bare, unpassivated (1-102) surface of the α polymorph of Al2O3, C atom (bonded to 3 H and C) of intact adsorbed EtSH, coverage 0.82 × 10¹⁴ cm⁻² | HSE06 ΔSCF on r2SCAN+rVV10 geometries (remark: its lab check passed, but had no case like this; at best metastable, as a reacted form is lower) | core-level C 1s binding energy (from the vacuum level of the adsorbate-free surface, calibrated to one measured line) 290.58 eV
amorphous oxide with a metal composition of In:Ga:Zn = 2:1:1, O atom (bonded to 3 In and 1 Ga; 2.56 Å from the defect) at an O vacancy (charge +2; the missing O was bonded to 3 In and 1 Ga; nearest metals In at 2.2 Å, In at 2.3 Å, Ga at 2.4 Å, In at 2.5 Å and In at 3.3 Å) | LAK on r2SCAN geometries (remark: such values missed their lab check; a learned potential made the glass) | quadrupole coupling C_Q of ¹⁷O 3.14 MHz